DFT results

## ZrNb2C3 (010) [Immm]
r2SCAN results
surface energy σ: 1.6 J/m²